| compound | case | functional | remark | energy of the final state relative to the neutral site alone and H2 in the gas [eV] |
|---|---|---|---|---|
| a regular Zn-O bond near the interface of amorphous HfO2 on amorphous InGaZnO4 | 0.4 Å into the amorphous HfO2 from interface 1, total charge 0, reaction: Zn-O + H2 → Zn-H + H-O | r2SCAN+rVV10 | one path at one site in one model; the products have a lower arrangement; not checked against measurements | 1.72 |